According to GGA-PBEsol, Pt substituting for Mn (PtMn) in MnCo₂Sn intermetallic in Fm3̄m, cubic (sublattice concentration 1/8) has a total magnetization of the cell of 38.99 Bohr magnetons and a largest local magnetic moment (spin contribution) of 3.211 Bohr magnetons.
At the r²SCAN level, Fe substituting for Pt (FePt) (next to 8 Pt and 4 Y) in YMnPt₆ intermetallic in P4/mmm, tetragonal (sublattice concentration 1/24) (remark: doubtful) shows a substitutional energy of 1.2 eV.